Crystal, Case, Theory, Remark, net Ir deposition per ALD cycle at 100 °C [atoms/nm²]
"thermal ALD of Ir on Ir(100) from Ir(CH2CHCH2)(CO)3, then N2H4", "doses: 10 Pa for 2 s then 100 Pa for 10 s, with 5 s purges", a mean-field microkinetic model on optB88-vdW//rev-vdW-DF2 (worse than guessing on published processes), "this model missed its lab check; the precursor already loosens a ligand as it lands; the model has no sink for the precursor's carbon, so any that stays limits growth; no growth of Ir, with solid C favoured; that may be false, as this functional puts deposition too far uphill; a gap in growth may be false, as a full layer can jam in the model", 0.00